Simulation summary

| crystal | space group | theory | remark | result |
|---|---|---|---|---|
| MnFe5Al4 | P4/mmm | DFT (PBEsol) | doubtful | enthalpy of formation -0.3 eV atom⁻¹ |
| CuNaS | Cmcm, No. 63 | MACE-MPA-0 (machine-learned potential) | - | enthalpy of formation -0.7 eV atom⁻¹ |
| Bi2TiSb | Cmc21, No. 36 | DFT (r2SCAN) | - | density 9.598 g/cm3; ⟨d_NN⟩ 2.981 Å; cell length a 4.008 Å; unit-cell parameter b 10.66 Å; lattice constant c 9.520 Å; mean Ti-site bond distance (CN = 9) 3.031 Å |
| ZnInAsSe | R3m | HSEsol | - | strong-absorption onset (α = 10 μm⁻¹) 2.417 eV; reflectance (589 nm) 28.42 %; 589 nm refractive index 3.257; imaginary refractive index (589 nm) 0.277; 193 nm refractive index 1.644; imaginary refractive index (193 nm) 2.033 |
| Co2FeMnAs2 | Pmc21, No. 26 | MACE-MPA-0 (machine-learned potential) | without LO-TO splitting | highest Γ-point phonon frequency 296 cm^-1 |
| carbon tetrabromide phase II | - | r2SCAN+D3(BJ) | - | wavenumber of the lowest-lying optical phonon at the Brillouin zone centre (negative if imaginary) 12.62 cm^-1 |
| ScAgCd2 | Fm-3m | WC | - | cell volume per atom 19 Å³ per atom |
| Cu3NiMg2 | R-3m, No. 166 | EAM (force field) | without LO-TO splitting | highest Γ-point phonon frequency 290 cm^-1 |